Simulation summary

SnSi2 in Cm, P_{Si} (site 6 of 8), 12.5% P-doped / LAK / density of states within about 0.4 eV of the Fermi level: 0.134 states/eV per atom
NbTa2HfC4 in C2/m, (010) slab, 7.9-Å-thick slab / PBEsol / density of states within about 0.2 eV of the Fermi level: 0.361 states/eV per atom
Na3K2Cl5 in I4/mmm, (100) slab, 6.3-Å-thick slab / PBE+D3 / calculated smallest direct gap: 4.042 eV
geversite (platinum diantimonide), neutral Sb_{Pt}, cell size N_atoms = 48 / r2SCAN+D3(BJ) / density of states within about 0.4 eV of the Fermi level: 0.182 states/eV per atom
Al7PAs6 in R3m, neutral Al_{As} (site 4 of 6), cell size N_atoms = 56 / PBE (remark: doubtful) / net spin moment of the cell: 0.500 μB / largest spin moment on one atom: 0.062 μB
Ru2NbTi in Fm-3m, (110) slab, 6.6-Å-thick slab / PBEsol (remark: doubtful) / density of states within about 0.2 eV of the Fermi level: 0.684 states/eV per atom
Al4GaAs4Sb in Cm, Te_{As} (site 4 of 4), 1 out of 12 / PBE (remark: doubtful) / net spin moment of the cell: 0.005 μB / largest spin moment on one atom: 0.000 μB
Pd3Ni2Co2Fe in Pm / MACE-MPA-0 (machine-learned potential) / bulk modulus: 175 GPa
SbTe2 in P-3m1 / WC / density of states within about 0.4 eV of the Fermi level: 0.542 states/eV per atom
AgKSb2S4 in C2, (100) slab, 6.8-Å-thick slab / PBEsol / electron affinity: 3.3 eV
Ti3Hf, film with its surfaces parallel to the (0001) planes, ~9 Å thick, outermost Hf replaced by In / r2SCAN / density of states within about 0.2 eV of the Fermi level: 0.994 states/eV per atom / spin polarisation near the Fermi level: -16.67 % / largest spin moment on one atom: 0.829 μB
Hg3SeTe2 in I-4m2, As_{Se}, 1 out of 5 / PBEsol / substitution energy: 0.9 eV
cassiterite (tin(IV) oxide), (100) slab, 4.8-Å-thick slab / revPBE / electron affinity: 6.0 eV [experiment: SnO2 (P42/mnm): electron affinity 4.9 eV]
lanthanum aluminum oxide in I4/mcm, (100) slab, 8.1-Å-thick slab / SevenNet-l3i5 (machine-learned potential) / surface energy: 1.2 J/m²
GeSiO4 in P21/c / GW (G₀W₀@PBEsol) / calculated band gap: 5.5 eV
dititanium trioxide in R-3c, (0001) slab, 11.5-Å-thick slab / LDA / work function: 3.4 eV [experiment: Ti2O3 (R-3c): work function 3.9 eV (single crystal, (10-12) face, UHV cleaved)]
SrRuO3 in Pnma, (100) surface, 8.2 Å film / PBEsol / work function: 4.5 eV [experiment: SrRuO3 (Pnma): work function 5.3 eV]
vacancy-ordered double perovskite rubidium hexachlorotellurate(IV), (111) slab, 12.2-Å-thick slab / MACE-MPA-0 (machine-learned potential) / surface energy: 0.1 J/m²
NiCoFe in P3m1, (11-20) slab, 6.1-Å-thick slab / LDA / calculated band gap: 0.0 eV
tungsten sulfide selenide in C2/m, 2D sheet, layer count 1 / PBE0@PBE / ionization potential: 5.9 eV
Ga6SbBi5 in Pmm2, neutral V_{Ga} (site 2 of 4), 24-atom supercell, elemental reference states / r2SCAN / defect formation energy: 1.5 eV
NbAl in P-6m2, (11-20) surface, 7.3 Å film / PBE / calculated band gap: 0.0 eV
CrSi2 in I4/mmm, neutral Cr-on-Si antisite, 27-atom cell / PBE / mean outward shift of the defect site's first shell of neighbours: 0.008 Å / largest shift of a host atom: 0.041 Å
orthorhombic perovskite strontium zirconium oxide in Pnma / PBE / lattice constant a: 5.882 Å / lattice constant b: 8.264 Å / lattice constant c: 5.830 Å / density: 5.317 g/cm³ / mean distance to the nearest neighbour: 2.199 Å / shortest distance between two atoms: 2.114 Å [experiment: a = 4.1 Å (perovskite, on the paper's own axes), density 5.48 g/cm³]